DFT results

PBEsol gives cubic MgNbNiRu in F4̄3m, no. 216 a calculated band-gap energy of 0.00 eV.
LDA (VWN) gives cubic NbTi in Fd3̄m, no. 227 a calculated band-gap energy of 0.00 eV.